Formula & Space group & System & Theory & Result & lab value \\
\hline
TaIr2Al & P4/mmm & - & MACE-MPA-0 (machine-learned potential) & enthalpy of formation -0.8 eV per atom & - \\
NaNCO & R3m, #160 & at 5 GPa & PW91 & electron effective mass m* 0.63 mₑ & - \\
zinc monoxide & F-43m, #216 & +1% biaxial strain in the (001) plane & WC & hole effective mass m$_h$* harmonically averaged over directions 0.315 mₑ; total energy per atom referenced to zero strain 0.700 meV/atom; average in-plane normal stress (+ tensile, − compressive) 0.952 GPa & unstrained ZnO (wurtzite, P63mc): hole mass = 0.59 m_e \\
ZrWSi & P3m1, #156 & - & WC & volume 18 Å3/atom & - \\